DFT-r2SCAN gives a (112̄0)-oriented surface of rhombohedral Si₂GeSn [R3m, no. 160] (10.3 Å film, hydrogen-capped) a calculated band gap of 1.3 eV.